{"formula": "otherwise H-covered Si(001)-2×1", "case": "reaction SiHCl3(g) → SiHCl2* + Cl* (dissociative adsorption) at neighbouring atoms of two dimers in one row (bare Ge and bare Ge), 2.36 nm² cell", "xc": "RPBE//r²SCAN+rVV10", "remark": "not checked against measurements", "ΔE_ads before reaction (negative if bound) [eV]": 0.25, "energy of the product relative to the separated reactants [eV]": -1.12}
{"formula": "L12 TaRh₃", "xc": "PBEsol", "remark": "not checked against measurements", "SF, summed over both spins [Å⁻²]": 31.6, "mean Fermi velocity vF [×10⁵ m/s]": 6.25, "density of states at the Fermi level [states/(eV atom)]": 0.492}
{"formula": "wurtzite GaN with 8.33% Y on the cation sublattice", "case": "(0001) layer under equibiaxial strain of -1%, one Ga₄₄Y₄N₄₈ special quasi-random cell, domain-wall-free polarity inversion through the h-BN-like layered structure", "xc": "LDA", "remark": "not checked against measurements", "barrier height for polarization switching [meV per formula unit]": 554.6, "energy difference between the reversed and initial states at fixed dopant positions [meV per formula unit]": 0.3}
{"formula": "α-quartz SiO2(0001) with 9.7 geminal silanols per nm²", "case": "ordered monolayer of the aminosilane C22H49NSi (O-H* + R-SiMe2(NMe2) → O-SiMe2R* + HNMe2, R = octadecyl)", "xc": "BEEF-vdW on rev-vdW-DF2 geometries", "remark": "not checked against measurements; a small difference, which magnifies errors", "reaction energy per additional molecule as coverage goes from 1.95 to 2.44 nm⁻² (negative if favourable) [eV]": -0.9, "reaction energy per additional molecule as coverage goes from 2.44 to 3.25 nm⁻² (negative if favourable) [eV]": 1.1}
{"formula": "layer of atomic fluorine adsorbed on silicon-terminated C49-TiSi₂(021) (cell axes ordered a < c < b)", "case": "1.36 nm² of surface per periodic cell", "xc": "optB88-vdW//rev-vdW-DF2", "remark": "not checked against measurements; the surface itself rearranges", "average formation energy per adsorbed species at 9.6 per square nanometre, relative to F₂ in the gas phase [eV]": -4.08, "average formation energy per adsorbed species at 11.1 per square nanometre, relative to F₂ in the gas phase [eV]": -4.09}
{"formula": "gas-phase reaction VF → V + F", "xc": "a collision-limit estimate on ωB97M-V//PBE0-D3(BJ)", "remark": "not checked against measurements; a ground state's spin is unsure", "log10 k∞ (s⁻¹), upper bound, 200 °C": -44.5, "log10 k∞ (s⁻¹), upper bound, 300 °C": -34.1, "log10 k∞ (s⁻¹), upper bound, 400 °C": -26.8}
{"formula": "ZnO", "case": "complex of Al on the Zn site and a Zn vacancy defect, charge 0, spin 1/2, about C1 symmetry, nucleus: Zn with 4 O at 1.93 to 2.00 Å, 2.0 Å from the atom with the most spin", "xc": "PBEsol on HSE06 geometries", "⁶⁷Zn electric quadrupole coupling e²qQ/h [MHz]": 13.1, "net spin within the atom's Voronoi cell [electrons]": 0.012}
{"formula": "fivefold-coordinated site on the α-AlF₃ (01-12) surface", "case": "reaction AlCl2* + F* → Al vacancy + AlFCl2(g) at a top Al atom (originally bonded to 5 F), simulation cell with a 1.92 nm² cross-section parallel to the surface", "xc": "ωB97M-V//r²SCAN+rVV10", "remark": "not checked against measurements; a state may be metastable", "E_des of the etch product [eV]": 4.46}
{"formula": "gas-phase dissociation SeMe(CF3) → SeMe + CF3", "xc": "PBE0-D3(BJ)//ωB97X-D3(BJ)", "remark": "not checked against measurements", "BDE at 0 K [eV]": 2.65}
{"formula": "the gas-phase ligand exchange Co(acac)2 + BH3 → CoH(acac) + BH2OC(CH3)(CHC(CH3)(O))", "case": "acac: acetylacetonate", "xc": "PW6B95-D3(BJ)//ωB97X-D3(BJ)", "remark": "not checked against measurements", "transition-state enthalpy at 298 K (relative to the separated reactants, quartet path, step 2 of 2) [kJ/mol]": 14.2}
{"formula": "gas-phase dissociation Mg(OH)(OEt)⁺ → Mg(OH) + OEt⁺ (rearranged)", "xc": "ωB97M-V//ωB97X-D3(BJ)", "remark": "not checked against measurements", "dissociation energy at 0 K [eV]": 1.32}
{"formula": "otherwise hydrogen-covered silicon (110) surface", "case": "reaction B(CH3)3(g) → B(CH3)2* + CH3* (dissociative adsorption) at two bonded surface atoms (bare Si and bare Si), cell cross-section 1.25 nm² parallel to the surface", "xc": "rev-vdW-DF2//r²SCAN+rVV10", "remark": "not checked against measurements", "ΔE_ads before reaction (negative if bound) [eV]": -0.35, "energy of the product relative to the separated reactants [eV]": -1.77}
{"formula": "the aqueous conversion of [Sr(C2H4O7P2)(H2O)5]²⁻ (distorted square antiprismatic, singlet, ligand bound by 1 alcohol OH and 2 phosphoryl O, protonated at coordinated alcohol O) to [Sr(C2H5O7P2)(OH)(H2O)6]²⁻ (square antiprismatic, singlet, ligand bound by 1 phosphoryl O, protonated at alcohol O and phosphoryl O)", "case": "balanced by liquid water; ligand, in any protonation state: 1-hydroxyethane-1,1-diphosphonate", "xc": "PBE0-D3(BJ)/SMD//B3LYP-D4 with no outer waters", "remark": "not checked against measurements", "standard-state Gibbs free energy change (25 °C) [kJ/mol]": 33.0}
{"formula": "[CrF₅(H₂O)]²⁻ in aqueous solution", "case": "six-coordinate octahedral, total spin 3/2", "xc": "B3LYP-D4/C-PCM with no outer waters", "O–H distance for the bond involving the most positive hydrogen atom [Å]": 0.972, "ZPE correction [kJ/mol]": 88.5, "CN_Cr": 6}
{"formula": "Ir_Ti substitutional defect in amorphous Ru₅₀Ti₅₀", "case": "mean across local environments, one per site", "xc": "PBEsol on r²SCAN geometries", "remark": "not checked against measurements; a learned potential made the glass; only 1 site gave a value", "formation energy of the substitutional atom, bulk Ir and Ti references [eV]": 0.27}
{"formula": "superlattice intrinsic stacking fault on (1 1 1) with displacement vector 1/3[-1 -1 2] in L12 Al3Lu", "xc": "r²SCAN + Landauer transport", "remark": "this method missed its lab check on pure metals' clean boundaries", "area-specific resistance [fΩ m²]": 0.583, "electron reflection coefficient R (mean) [%]": 24.1, "G/A (Landauer) [×10¹⁵ S/m²]": 0.4128}